Calculated properties

According to r2SCAN+D4, the (11-20) surface plane of Na3I2Br (space group No. 187) (6.5 Å film) (remark: doubtful: it includes the strain energy of another functional's geometry) has a surface energy of 0.27 J/m2.